## the gas-phase protolysis Ti(CH3)Cl3 + CH3OH → Ti(CH3O)(CH3)Cl2 + HCl
ωB97M-V//ωB97X-D3(BJ) results
remark: this method missed its lab check on transition metals' reaction enthalpies
H(products) − H(reactants) at 298 K: -10.1 kJ mol⁻¹
ΔG of reaction at 100 °C and 1 bar: -8.9 kJ mol⁻¹
ΔG of reaction at 200 °C and 1 bar: -7.8 kJ mol⁻¹
ΔG of reaction at 300 °C and 1 bar: -6.5 kJ mol⁻¹
ΔG of reaction at 400 °C and 1 bar: -5.3 kJ mol⁻¹

## lead(II) zirconate (PbZrO3) [#55], Co_i
DFT-r2SCAN results
remark: this charge state isn't settled
net atomic charge of Co from Bader analysis, defect charge state +4: 1.25 e

## pristine Al(111), ordered monolayer of the carboxylic acid C11H5F17O2 (R-COOH → RCOO* + ½ H2, R = 1H,1H,2H,2H-perfluorodecyl), areal density 2.42 nm⁻², 1-molecule supercell
optB88-vdW on rev-vdW-DF2 geometries results
remark: not checked against measurements; noisy by about 0.05 eV
bare-substrate work function: 4.21 eV

## F adsorbed on clean HfN(100), coverage 4.9 nm⁻², reaction HF(g) → F(surface) + 1/2 H2(g), cell area 0.81 nm²
r2SCAN+rVV10 results
remark: not checked against measurements; r2SCAN+rVV10's magnetism here may be an artefact
mean reaction energy between zero coverage and this coverage: -2.68 eV

## ferroelectric orthorhombic (Pca2_1) ZrO2 with 1.56% uncompensated oxygen vacancies (per O site), Zr32O63 cell, energetically most favorable orientation of this phase when held to the polar phase's (111) plane at 0% equibiaxial strain
r2SCAN+rVV10 results
remark: not checked against measurements
total energy difference with respect to the Pca2_1 ferroelectric film: 0.0 meV per formula unit

## non-crystalline GeS2, reaction Ge-S + NH3 → Ge-NH2 + H-S of one molecule with one Ge-S bond, one representative site, d(Ge–S) = 2.22 Å, ∠Ge–S–Ge = 100°, attacked Ge bound to 4 S, leaving S to 2 Ge
PBE0-D3(BJ) on r2SCAN+rVV10 geometries results
remark: the same calculation in r2SCAN+rVV10 missed its lab check on reaction energies; a learned potential made the glass; other bonds change too
product-state energy with the free molecule plus empty glass as the zero of energy (negative = more stable): 0.79 eV

## amorphous In-Ga mixed oxide with a molar In-to-Ga ratio of 1:2, O atom (bonded to 1 In and 2 Ga; 3.94 Å from the defect) at an O vacancy holding one H (charge +1; as H on metal; the missing O was bonded to 3 Ga; nearest metals Ga at 1.9 Å, Ga at 1.9 Å, Ga at 2.6 Å, In at 3.2 Å and Ga at 3.3 Å)
HSE06 on r2SCAN geometries results
remark: such values missed their lab check; a learned potential made the glass
¹⁷O C_Q: 5.83 MHz

## CuCl2 (001), reaction Cu(tfac)2* → Cu vacancy + Cu(tfac)2(g) (tfac = trifluoroacetylacetonate) at a top Cu atom (originally bonded to 4 Cl), cell area 1.67 nm²
rev-vdW-DF2//r2SCAN+rVV10 results
remark: not checked against measurements; a lower magnetic state may exist; a state is an ion pair, not a neutral adsorbed molecule; its electronic state is in doubt
etch product desorption energy: 1.41 eV

## NH2/OH/NH-terminated a-Si2N2O (1.7, 3.4 and 3.4 groups/nm², respectively), etch step (*N)(*O)2SiF + HF(g) → (*O)2SiF2 + *NH (HF breaking the Si-N back bond), at the Si initially bonded to F (1.59 Å), O (1.62 Å), O (1.62 Å) and N (1.70 Å), breaking its 1.70 Å bond, 1.18 nm² cell
r2SCAN+rVV10 results
remark: its edge-sharing tetrahedra may be unusually reactive; one patch of a glass that a learned potential made; one site of one small amorphous model; the surface is metastable, as it has a lower form
zero-point energy difference, product minus isolated reactants: 0.14 eV

## fluorinated rutile SnO2 (110) facet with 9.3 × 10¹⁴ F atoms/cm², reaction Sn* + 4 F* + 2 CH3SH(g) → Sn vacancy + SnF2(SCH3)2(g) + 2 HF(g) at a top Sn atom (originally bonded to 5 O and 1 F), cell area 1.29 nm²
HSE06-D3(BJ)//r2SCAN+rVV10 results
remark: r2SCAN+rVV10 missed its lab check on which materials etch; sensitive to the slab's thickness
overall reaction energy per removed atom: 4.99 eV

## NH2 adsorbed on CH3-precovered Ru(0001) with 5.9 CH3 per nm², A = 1.02 nm²
rev-vdW-DF2 results
Bader charge on the adsorbate (net): -0.38 e
work-function difference between the surface with and without the adsorbate: 0.10 eV
upper end of the adsorbate's harmonic vibrational spectrum: 3415 cm⁻¹

## missing Si atom close to the Si2N2O/Si(001) heterointerface, in Si, 2.1 Å from interface 2, site coordinated by 4 Si, E_F at the Si VBM, chemical potential referenced to Si
DFT-HSE06 results
remark: one site in one model; not checked against measurements
formation energy of the +2 charge state: 1.86 eV
formation energy of the +1 charge state: 1.66 eV
formation energy of the 0 charge state: 1.84 eV
formation energy of the -1 charge state: 2.98 eV

## titanium aluminum nitride TiAlN2 [#141], bound I–vacancy pair, with the vacancy on the N site,, I surrounded by 3 Al, 3 Ti and 10 N
DFT-r2SCAN results
shortest I-Al interatomic distance: 2.35 Å
shortest I-Ti interatomic distance: 2.41 Å
shortest I-N interatomic distance: 2.86 Å
off-center displacement of I from the vacancy at the nearest ideal N site: 0.02 Å

## solid Fe(C8H15N2O)2 (C8H15N2O has SMILES CC([O-])=C(C)N=NC(C)(C)C), crystal of discrete molecules, P21, 6 f.u. per primitive cell
r2SCAN+rVV10//rev-vdW-DF2 results
remark: the same calculation in rev-vdW-DF2 missed its lab check on differences between like compounds
sublimation energy at 0 K without ZPE: 133.8 kJ mol⁻¹
enthalpy of sublimation at 298 K, estimated as the static sublimation energy minus 2RT: 128.9 kJ mol⁻¹

## initially bare MgO(100), then modified (O replaced by 2 F: 11.4 per nm²), recoil ejection of MgF from the surface, kick along the outward normal to the group MgF as a whole with ligands that it shared with its neighbours, which has 4 Mg-F and 1 F-Mg bonds to the surface and whose Mg lies 0.45 Å below the highest atom, 1.41 nm² cell at 0 K
RPBE on r2SCAN geometries results
remark: not checked against measurements
E_removal (neutral MgF to infinite separation, unrelaxed): 8.98 eV

## pristine Cu(111), C atom (in C10H14CuO4; bonded to O and 2 C; one of 4 alike) of the adsorbed product of the step Cu(acac)2 → Cu(acac)* + acac*, 1.14 nm⁻² coverage
r2SCAN+rVV10 results
remark: the product may have lower forms
C–O bond length: 1.25 Å
length of the shortest carbon–carbon bond: 1.44 Å
C-C bond length (max): 1.50 Å
height above the topmost non-hydrogen atom of the adsorbate-free surface: 2.8 Å

## amorphous In-Ga mixed oxide with a molar In-to-Ga ratio of 1:1, Ga atom (bonded to 4 O; 1.98 Å from the defect) at an O vacancy (charge +2; the missing O was bonded to 3 Ga; nearest metals Ga at 2.0 Å, Ga at 2.2 Å, Ga at 2.3 Å, Ga at 3.2 Å and In at 3.5 Å)
HSE06 on r2SCAN geometries results
remark: such values missed their lab check; a learned potential made the glass
gallium-71 quadrupolar coupling C_Q: 30.3 MHz

## zinc-blende Si0.5Ge0.5, B_Si-F_i pair, an ordered alloy, charge -1, spin 1/2, about C3v symmetry, nucleus: Si with 4 Ge at 2.40 to 2.41 Å, 3.83 Å from the atom with the most spin, mean of 3 alike
DFT-HSE06 results
remark: this charge is never the stable one; probably depends on the cell's size; rough, as it's sensitive to the k-mesh; the isotropic part lacks core polarization
²⁹Si principal hyperfine coupling constant (smallest in magnitude): -9.16 MHz
intermediate-magnitude principal value of the ²⁹Si hyperfine tensor: -9.62 MHz
largest-magnitude principal value of the ²⁹Si hyperfine tensor: -9.64 MHz

## HCl(ads) on Ni2Al3(10-11) with Al termination
rev-vdW-DF2 results
remark: some starts fell apart, so it may be short-lived
internal Cl-H bond length of the adsorbate: 1.34 Å

## antipolar orthorhombic (Pbca) Hf0.5Zr0.5O2 with Ho on 12.5% of the cation sites and compensating vacancies on 3.12% of the O sites, stress-free, one quasi-random Hf14Zr14Ho4O62 cell
r2SCAN+rVV10 results
remark: not checked against measurements
relative energy (polar Pca2_1 phase = 0): -2.2 meV per formula unit

## diffusion of the pair of substitutional Co and a vacancy on Ni sites along the Σ3 (111)[1-10] symmetric tilt grain boundary in CsCl-type NiAl
DFT-r2SCAN results
remark: not checked against measurements; a lower path may exist
energy barrier to migration along [1-10]: 2.83 eV
energy barrier to migration along [11-2]: 2.83 eV
excess migration barrier over bulk for the easiest direction: -0.36 eV
migration barrier in the easiest direction minus the bulk's, plus the segregation energy: -0.68 eV

## S at the coincidence interface of Ru(0001) with N-terminated TiN(111), substituting on the most open Ru site, one solute atom per 1.01 nm², matched at 16:13 surface cells, rotated by 13.9°, TiN strained by 0.3% and 0.3%
DFT-r2SCAN results
remark: not checked against measurements; an idealized interface, with no sites tried inside the TiN
energy change on moving the solute from a substitutional site in bulk Ru to the segregation site: -0.23 eV

## slab model of the orthorhombic Pca21 HfO2 (111) surface (free-standing, 5 cation layers), polar c axis, 4 O replaced with F (2 F per O) on each face of a 45 Å² surface cell
r2SCAN+rVV10 results
remark: the same calculation in HSE06 missed its lab check; the k-mesh can miss a band edge
depth of the bulk valence band maximum below the vacuum level of the negative polar face: 9.09 eV

## In-Ga-Zn oxide (amorphous, 3:2:1 metal atomic ratio), Zn atom (bonded to 5 O and 1 H; to 5 O without the defect; 1.82 Å from the defect) at interstitial H (charge -1; as H on metal; nearest metals Zn at 1.7 Å, Zn at 1.8 Å, Ga at 3.1 Å, Zn at 3.1 Å and Ga at 3.2 Å)
DFT-r2SCAN results
remark: not checked against measurements; a learned potential made the glass; usually not the lowest form at this charge; without the cell's charged background, about 0.2 eV higher per unit of positive charge; with the core hole its sign may differ
Zn 1s XPS binding energy shift (initial-state approximation) referenced to the mean of all Zn sites in the defect-free film: -0.25 eV
Zn 1s BE shift (initial state only, same atom, defective minus pristine): -0.16 eV